{"formula": "baddeleyite (zirconia)", "case": "N(O), charge +2, spin 1/2, on the O site with 3 Zr at a mean 2.09 Å, about C1 symmetry, nucleus: Zr with 7 O at 2.03 to 2.29 Å, 3.12 Å from the atom with the most spin", "xc": "PBEsol on HSE06 geometries", "remark": "the isotropic part is numerically unsure by about 3 MHz; the isotropic part lacks core polarization", "⁹¹Zr isotropic hyperfine coupling constant [MHz]": -20.1}